DFT results

| Compound | Case | Method | Remark | Shortest O–Si bond length [Å] | Maximum O–Si bond length [Å] | O–Hf bond length to the adsorbate [Å] |
|---|---|---|---|---|---|---|
| amorphous SiO2 surface at a coverage of 4.1 Si-CH3 groups per nm² | surface O atom (bonded to 2 Si, and to Hf of the adsorbate; 1.5 Å below the adsorbate-free surface's top heavy atom; one of 2 alike) beside intact adsorbed HfCl4, surface coverage 0.69 nm⁻² | r2SCAN+rVV10 | one small patch, and a learned potential made the glass; at best metastable, as a reacted form is lower | 1.63 | 1.66 | 2.35 |